When Cd2SSe (R3m) (+1.8% shear strain between [11-20] and [0001]) is calculated with vdW-DF2, the computed band gap is 0.29 eV.